First-principles data

Task: estimate the PBEsol result for a (11-20)-oriented surface of TaPbSe2 (space group No. 187) (slab thickness = 5.1 Å).
Answer: density of states within about 0.2 eV of the Fermi level 0.570 states/eV per atom

Q: What does LDA give for Cd2Ag2AsPO8 (space group No. 38)?
A: The mean electron effective mass is 0.31 electron masses.

Task: estimate the PW91 result for ordered YRe2Si0.5Ge0.5C (space group No. 38) (remark: doubtful: the cell and its end members may not have kept one structure).
Answer: energy of mixing from YRe2SiC and YRe2GeC in the Cmcm structure -1.238 meV/atom

Task: estimate the PBE0@PBE result for Zn3S2Se (space group Imm2).
Answer: calculated band gap 3.67 eV